Simulation summary

* Pb2CGe (R3m, #160): DFT (PBEsol) cell length a 3.292 Å, lattice parameter c 27.10 Å, ρ_calc 9.776 g/cm³, mean nearest-neighbor separation 2.317 Å, closest atom–atom distance 1.978 Å
* Ge2PBr (Pmn21, #31): rev-vdW-DF2 cell length a 3.765 Å, unit-cell parameter b 11.01 Å, lattice parameter c 4.520 Å, ρ_calc 4.541 g/cm³, mean nearest-neighbor separation 2.501 Å, mean interlayer d-spacing 11.01 Å
* FeNi3B4 (Pm, #6), cobalt substitutional on iron, on 1 of 4 sublattice sites: DFT (PBEsol) cell length a 3.904 Å, unit-cell parameter b 2.967 Å, lattice parameter c 5.653 Å, average bond length at the dopant site (7 nearest neighbors) 2.109 Å, lattice volume change on a per-atom basis -0.097 %
* AlScGaN3 (I4mm), Cd substituting for Ga, 1 in 5: DFT (PBEsol) cell length a 3.061 Å, lattice parameter c 12.82 Å, average bond length at the dopant site (6 nearest neighbors) 2.293 Å, lattice volume change on a per-atom basis 2.505 %
* NbTiO4 (Cmmm, #65): DFT (PBE) cell length a 6.683 Å, unit-cell parameter b 6.825 Å, lattice parameter c 2.984 Å, ρ_calc 4.997 g/cm³, mean nearest-neighbor separation 2.003 Å, closest atom–atom distance 1.987 Å
* TiVSi4 (P21/m, #11), zinc substitutional on silicon (site 3 of 4), with 12.5% zinc: DFT (r2SCAN) cell length a 6.776 Å, unit-cell parameter b 3.557 Å, lattice parameter c 6.995 Å, average bond length at the dopant site (12 nearest neighbors) 2.714 Å, lattice volume change on a per-atom basis 0.630 %
* Sn3PtS8 (R-3m): DFT (PBEsol) cell length a 7.307 Å, lattice parameter c 17.54 Å, ρ_calc 4.961 g/cm³, mean nearest-neighbor separation 2.462 Å, average distance from S to its 3 nearest neighbors 2.523 Å
* PdNiGeSi (Pmn21): DFT (PBE) cell length a 3.448 Å, unit-cell parameter b 5.572 Å, lattice parameter c 6.025 Å
* zinc(II) sulfide (I-4m2, #119), phosphorus substitutional on sulfur, 6.25% P doping, -1% biaxial strain in the (001) plane: DFT (PBEsol) cell length a 3.751 Å, lattice parameter c 5.424 Å, average bond length at the dopant site (4 nearest neighbors) 2.281 Å, lattice volume change on a per-atom basis 0.013 %
* GeSSe (P21/m, #11): PBE+D3(BJ) cell length a 5.837 Å, unit-cell parameter b 3.505 Å, lattice parameter c 6.068 Å, ρ_calc 4.914 g/cm³, mean nearest-neighbor separation 2.461 Å, conventional unit-cell parameter β 90.64 °; vs experiment: GeSSe (β): density = 3.6 g/cm³ (after shock compression)
* MgFeF4 (Cmmm, #65): DFT (PBEsol) cell length a 6.665 Å, unit-cell parameter b 6.809 Å, lattice parameter c 3.023 Å
* In2GaSb3 (P3m1, #156), tin substitutional on gallium, on 1 of 4 sublattice sites: DFT (r2SCAN) cell length a 4.594 Å, lattice parameter c 11.16 Å, average bond length at the dopant site (4 nearest neighbors) 2.895 Å, lattice volume change on a per-atom basis 2.615 %